{"compound": "antimony selenide", "system": "Te(Se) (site 1 of 2) in a sheet, sublattice concentration 1/18", "method": "HISS", "remark": "doubtful: the result may have an error that comes from the set-up or the analysis", "conduction band minimum below the vacuum level [eV]": 3.71}
{"compound": "magnesium telluride", "system": "(010)-oriented slab, thickness ≈ 14 Å, Se substituted for the outermost Te", "method": "HSE12", "conduction band minimum below the vacuum level [eV]": 3.16}
{"compound": "HfSnPtS6", "system": "Bi substituting for Pt in a sheet, 1 in 4", "method": "HSE06", "conduction band minimum below the vacuum level [eV]": 6.53}
{"compound": "rhombohedral sodium hexachloropalladate(IV)", "space_group": "No. 148", "system": "2D sheet, 2L", "method": "LDA", "conduction band minimum below the vacuum level [eV]": 6.19}